Calculated properties

compound	symmetry	case	functional	result
La3BiSe3	P2_13	-	r²SCAN	V/N 29 Å³/atom
ZnSiTeO6	P312	-	r²SCAN	ε_∞ (r2SCAN) 3.70
La8Ga16O35Se	C2/m	-	r2SCANh	calculated energy gap including spin-orbit interaction 3.63 eV; decomposition energy (negative if stable) 110 meV/atom
GaTeI	Pnnm	(010) surface	r2SCAN+D4	surface formation energy 0.1 J m⁻²